First-principles data

Q: What does r²SCAN give for the (001) surface of Ru2Al3 (I4/mmm) (21.4 Å film) (remark: doubtful)?
A: The electronic DOS in a window of about ±0.2 eV centered on the Fermi energy is 0.207 states/eV per atom.

Task: estimate the PBEsol result for the (100) surface of HgLiTe (Pnma, no. 62) (15.7 Å slab) (remark: doubtful: the cells may differ in a second way, such as a distortion that only some of them made, so their differences needn't come from the stated change).
Answer: electronic DOS in a window of about ±0.2 eV centered on the Fermi energy 0.245 states/eV per atom

Q: What does PBE give for SnSiO4 (C2)?
A: The enthalpy of formation is -2.04 eV atom⁻¹.

Q: What does PBE+D3(BJ) give for a two-dimensional structure of BiSb3SeTe5 (Cm, no. 8) (3L) (remark: doubtful)?
A: The electron affinity χ is 4.29 eV.

Experiment gives Si0.5Ge0.5 (alloy, amorphous) an optical gap of 1.45 eV (film, hydrogenated a-Si,Ge:H, about 50 at.% Ge, glow discharge, Tauc plot).
Q: What does PBE0@PBE give for the (110) surface of zinc blende Si0.5Ge0.5 (F-43m, no. 216) (3.9 Å thick hydrogen-passivated film)?
A: The calculated band gap is 3.54 eV.

Task: estimate the LDA result for HfZrO4 (P21/m) (remark: doubtful: it includes the strain energy of another functional's geometry).
Answer: enthalpy of formation -3.90 eV atom⁻¹

Task: estimate the AM05 result for the (11-20) surface of HgN2Ti (P3m1, no. 156) (6.9 Å slab).
Answer: calculated band gap 1.64 eV

Task: estimate the r²SCAN result for the (001) surface of HfSe2 (P21/c) (16.2 Å film).
Answer: ionisation energy 5.57 eV

Task: estimate the rev-vdW-DF2 result for Fe2SSe (P4mm).
Answer: a-axis lattice constant 3.614 angstrom, c lattice constant 5.198 angstrom, D_calc 5.446 g/cm3, average distance from each atom to its closest neighbor 2.194 angstrom and average spacing between neighboring layers 5.198 angstrom

Task: estimate the r²SCAN result for a neutral S-on-Te antisite in Hg3S2Te (P3m1) (24-atom cell, from the pure elements) (remark: doubtful: it includes the strain energy of another functional's geometry).
Answer: energy of formation -0.30 eV

Q: What does PBEsol give for Ag2Co3CuIr6 (Pm, no. 6)?
A: The enthalpy of formation is 0.20 eV atom⁻¹.

Q: What does PBEsol give for the (010) surface of O4RuW (Cmmm, no. 65) (3.4 Å slab)?
A: The electronic DOS in a window of about ±0.2 eV centered on the Fermi energy is 1.056 states/eV per atom.

Experiment gives OsSi (P213) a band gap of 0.34 eV (cubic FeSi type, 300 K).
Q: What does HSE06 give for FeSi-type OsSi (P213)?
A: The calculated min. direct gap is 1.209 eV.

Q: What does RPBE give for a slab model of the (10-10) surface of Bi2LaLi3 (thickness ≈ 12 Å, Cu substituted for the outermost Li)?
A: The work function is 3.96 eV.

Q: What does r²SCAN+rVV10 give for As at the Ge position (site 2 of 5) in ordered Sn0.5Ge0.5 (Imm2, no. 44) (20% As doping)?
A: The electronic DOS in a window of about ±0.4 eV centered on the Fermi energy is 0.263 states/eV per atom.

Task: estimate the PBEsol result for Zn2TiSnO6 (R3).
Answer: volume 10.9 Å^3/atom